Task: estimate the LDA (VWN) result for YBiO₂I₂ (space group #99) (+1% biaxial strain in the (001) plane).
Answer: calculated VBM–CBM gap 1.61 eV

Task: estimate the DD-r2SCANH result for SrZrF₆ (space group #149).
Answer: calculated VBM–CBM gap 13.49 eV

Q: What does r2SCAN+D3(BJ) give for NbTe₂Br₂ (space group #2) (on the lattice of NbSe2Br2)?
A: The calculated VBM–CBM gap is 0.47 eV.

Q: What does r2SCAN+SOC give for Sc₂HfWO (space group #123)?
A: The calculated VBM–CBM gap is 0.00 eV.

Q: What does PBEsol give for NaLiBe₂P₂ (space group #164)?
A: The calculated VBM–CBM gap is 1.44 eV.

Task: estimate the LDA result for CsCdAs (space group C2/m) (on the lattice of CsZnAs) (remark: doubtful: the gap is so narrow that the bands may be crossed or inverted).
Answer: calculated VBM–CBM gap 0.12 eV

Task: estimate the HSE06 result for MgBe2Te3 (space group Cc).
Answer: calculated VBM–CBM gap 2.80 eV

Task: estimate the HSE06 result for AlB₃N₄ (space group #6).
Answer: calculated VBM–CBM gap 4.23 eV